ordered AlP<sub>0.8</sub>As<sub>0.2</sub> (R3m, rhombohedral) was studied in PBE, where its m<sub>e</sub>* equals 0.33 m₀.

Within PBEsol, Cd<sub>7</sub>S<sub>5</sub>Se<sub>2</sub> (I-4m2, tetragonal) is found to have a m<sub>e</sub>* of 0.09 m₀.

Within WC, TiSiO4 (F-43m) is found to have a m<sub>e</sub>* of 3.66 m₀.

ScInN2 (R-3m) was studied in LDA (VWN), where its m<sub>e</sub>* equals 0.70 m₀.

A free-standing 2D crystal of SnCdSe<sub>2</sub> (at the lattice parameters of SnHgSe<sub>2</sub>) was studied in LDA, where its m<sub>e</sub>* equals 0.29 m₀.

BaSrHfSnO<sub>6</sub> (Pmmm, orthorhombic) (uniaxial strain ∥ [010]: +1.6%, transverse dimensions constant) was studied in r²SCAN+SOC, where its m<sub>e</sub>* equals 0.36 m₀.

Within PBEsol+U, ScCu<sub>2</sub>GaO<sub>4</sub> (P-3m1, trigonal) (+3% isotropic strain within the (0001) plane) is found to have a m<sub>e</sub>* of 0.42 m₀.

Within LDA, CuGaI<sub>4</sub> (I-4, tetragonal) ((001) biaxial strain, ε<sub>∥</sub> = +2.25%, ε<sub>⊥</sub> = 0) (remark: doubtful) is found to have a m<sub>e</sub>* of 0.41 m₀.